Calculated properties

Task: estimate the hybrid DFT (HSE06) result for FePdPt2 (P4/mmm) (-1.5% uniaxial strain along [110]) (remark: doubtful).
Answer: spin polarisation near the Fermi level -30.90 %

Q: What does PET-OMat-S (machine-learned potential) give for HfTiMnRu (P4mm)?
A: The formation energy is -0.49 eV per atom.

Q: What does DFT (PBEsol) give for Lu5Co4Cu (P4/mmm)?
A: The formation energy is -0.23 eV per atom.

Task: estimate the MS-B86bl result for Ti2W2C3 (I4/mmm) (remark: doubtful: it includes the strain energy of another functional's geometry).
Answer: formation energy -0.35 eV per atom

Task: estimate the DFT (r2SCAN) result for Zn5Se2S2Te (Imm2).
Answer: bulk modulus 66 GPa

Task: estimate the DFT (r2SCAN) result for TaAlRu3 (Cmcm).
Answer: lattice constant a 4.305 Å, lattice constant b 15.59 Å, lattice constant c 4.302 Å, density 11.76 g/cm³ and mean distance to the nearest neighbour 2.607 Å

Measurements on CaZnF4 (I41/a) find a refractive index of 1.455 (at 589 nm, least principal value).
Q: What does DFT (r2SCAN) give for CaZnF4 (I4_1/a)?
A: The lowest optical phonon at the zone centre (negative if imaginary) is 78.95 cm⁻¹, the mean electronic relative permittivity is 2.272, the long-wavelength refractive index (mean over directions) is 1.507 and the birefringence (extraordinary less ordinary index) is -0.009.

Q: What does DFT (r2SCAN) give for IrRuCu2Al4 (Cmm2)?
A: The resistivity at 300 K is 20.6 μΩ cm.

Task: estimate the r²SCAN+rVV10 result for TiSi3O8 (Pmmm).
Answer: calculated band gap 1.49 eV

Q: What does MACE-MPA-0 (machine-learned potential) give for TiMoCN (Pmm2) (remark: without LO-TO splitting)?
A: The highest zone-center phonon frequency is 608 cm⁻¹.

Q: What does r²SCAN0 give for MnO (Cmc21) (-1% biaxial strain in the (001) plane)?
A: The net magnetic moment is 0.00 μB per atom.

Q: What does DFT (r2SCAN) give for Sc2ZnGeO6 (R3) (applied [11-20]–[1-100] shear of +5.4%)?
A: The mean distance to the nearest neighbour is 1.941 Å, the shortest distance from Sc to its first shell of neighbours is 2.039 Å and the longest distance from Sc to its first shell of neighbours is 2.194 Å.